Calculated properties

1. Cs₄ZnP₂ [R3̄m]: r2SCAN+U net magnetic moment μ 0.00 Bohr magnetons per atom
2. FeB-type HfB [Pnma]: GGA-PBEsol net magnetic moment μ 0.00 Bohr magnetons per atom